First-principles data

HSE06 run on Sn₂SeCl₂ [P3̄m1, #164] finished: computed bandgap energy = 1.5 eV
HSE06 run on Hf(SO4)2·4H2O [Fddd] finished: computed bandgap energy = 6.7 eV
HSE06 run on LiCuO [I4/mmm, #139] finished: computed bandgap energy = 2.3 eV
r2SCAN run on K₃Nb₃W₂O₁₅ [Cmm2, #35] finished: computed bandgap energy = 2.7 eV
r2SCAN+rVV10 run on Cd₃PI₃ [Pm, #6] finished: computed bandgap energy = 1.8 eV
r2SCAN+U run on LiMnBr₄ [I4̄, #82] finished: computed bandgap energy = 0.9 eV
GW (G₀W₀@r2SCAN) run on Ga2TeSe2 [Cc] finished: computed bandgap energy = 2.3 eV
r2SCAN run on NiBe₂Zn [Fm3̄m, #225] finished: computed bandgap energy = 0.0 eV
r2SCAN run on NbH [Cmme] finished: computed bandgap energy = 0.0 eV
HSE06 with spin-orbit coupling run on CuAlGe₂As₄ [I4̄, #82] finished: computed bandgap energy = 0.9 eV
HSE06 run on 1T-ZrSe2 [P-3m1] finished: computed bandgap energy = 1.1 eV [experiment: optical gap 1.2 eV (nominal composition, actually Se-deficient, optical measurements)]
DD-r2SCANH with spin-orbit coupling run on LiMg₂InS₄ [P2/m, #10] finished: computed bandgap energy = 1.7 eV
HSE06 run on RbMgSF [P6₃mc, #186] finished: computed bandgap energy = 4.7 eV
DD-RSH-CAM with spin-orbit coupling run on Li₅Cd₂O₄ [P2/c, #13] finished: computed bandgap energy = 2.5 eV
r2SCAN run on LiCaBi₂ [Fm3̄m, #225] finished: computed bandgap energy = 0.0 eV
HSE06 run on ZrPI [R3̄m, #166] finished: computed bandgap energy = 1.1 eV
r2SCAN run on CsVO₃ [Pbcm, #57] finished: computed bandgap energy = 3.5 eV [experiment: optical gap 3.37 eV (powder, indirect, Tauc plot)]
HSE06 run on LiZnBO₃ [C2/c, #15] finished: computed bandgap energy = 5.5 eV
r2SCAN+rVV10 run on K3SrSn [Cmcm] finished: computed bandgap energy = 0.0 eV
GW (G₀W₀@r2SCAN) run on CsYTe2 [R-3m], start: r²SCAN finished: computed bandgap energy = 2.6 eV
HSE06 run on KTaSe2 [P63/mmc] finished: computed bandgap energy = 1.1 eV
HSE06 run on Ba₂PdO₃ [Immm, #71] finished: computed bandgap energy = 1.7 eV
r2SCAN run on InSbO₃ [R3̄, #148] finished: computed bandgap energy = 3.7 eV
HSE06 run on NaLiS [P4/nmm, #129] finished: computed bandgap energy = 4.3 eV
HSE06 run on In₂(CN₂)₃ [C2/m, #12] finished: computed bandgap energy = 3.6 eV
r2SCAN run on AcB₂C₂ [I4/mcm, #140] finished: computed bandgap energy = 0.0 eV
HSE06 run on LiH [P63/mmc] finished: computed bandgap energy = 2.7 eV
GW (G₀W₀@r2SCAN) run on BaCaS₂ [R3̄m, #166], start: r²SCAN finished: computed bandgap energy = 3.9 eV
HSE06 run on Hg₂SO₄ [C2, #5] finished: computed bandgap energy = 3.3 eV
r2SCAN run on Rh₆PbGeAs₃ [P6̄m2, #187] finished: computed bandgap energy = 0.0 eV
HSE06 run on K₂MgPdF₆ [C2/m, #12] finished: computed bandgap energy = 4.2 eV
HSE06 run on LiW₂N₄H₃ [P3m1, #156] finished: computed bandgap energy = 1.4 eV